An O atom (bonded to 3 Ga at 1.87 to 1.91 Å) in amorphous In-Ga mixed oxide with a molar In-to-Ga ratio of 1:5 (sample 7, generated by quenching, no defect introduced) was studied in LAK on r2SCAN geometries (remark: such values missed their lab check; a learned potential made the glass), where its ¹⁷O quadrupole coupling constant (C_Q) equals 4.68 MHz. Within LAK on r2SCAN geometries, an O atom (bonded to 3 In and 1 Zn; 2.47 Å from the defect) at an O vacancy with one H 3.3 Å away (charge -1; as H on metal; the missing O was bonded to 3 In and 1 Zn; the metals nearest to the vacant site are In at 1.8 Å, In at 1.9 Å, In at 2.0 Å, In at 3.4 Å and In at 3.5 Å) in amorphous In-Zn mixed oxide with a molar In-to-Zn ratio of 2:1 (remark: such values missed their lab check; a learned potential made the glass; metals trap two of the electrons, and in HSE06 such forms are almost never as stable as charge +1) is found to have a ¹⁷O quadrupole coupling constant (C_Q) of 3.33 MHz. An O atom (bonded to 3 In and 1 Zn; 3.33 Å from the defect) at an O vacancy holding one H (charge +1; as H on metal; the missing O was bonded to 1 Ga and 2 Zn; nearest metals Ga at 1.8 Å, Zn at 1.9 Å, Zn at 2.1 Å, Zn at 2.9 Å and Ga at 3.3 Å) in a-InGaZnO (In:Ga:Zn = 2:1:3) was studied in r2SCAN meta-GGA (remark: such values missed their lab check; a learned potential made the glass), where its ¹⁷O quadrupole coupling constant (C_Q) equals 3.38 MHz and its quadrupole asymmetry parameter η equals 0.73.